Simulation summary

- KMgBS3 [P2_13, #198]: r²SCAN r²SCAN fraction of the positive part of CTE(300 K) compensated by modes with γ_i < 0 0.0 %
- NaTlTe [P4/nmm]: r2SCAN+rVV10 r²SCAN fraction of the positive part of CTE(300 K) compensated by modes with γ_i < 0 0.0 %